Computed values

one-shot HSE06 on r²SCAN+rVV10 orbitals and geometries predicts that an unsupported (101) nanosheet comprising 6 cationic layers of t-HfO$_2$ (P42/nmc) (indexed on a 3.6 × 3.6 × 5.2 Å cell, with 2 H2O taken up on each face, doped with 2 Al for Hf and 1 O vacancy per 45 Å² cell, dopants in the second cation layer at the face with the lower vacuum level before doping) (remark: the same calculation in r2SCAN+rVV10 missed its lab check; includes the doped film's leaving its phase) has a dopant segregation energy referenced to the central layers of the film (negative values favour segregation) of -0.065 eV per Al.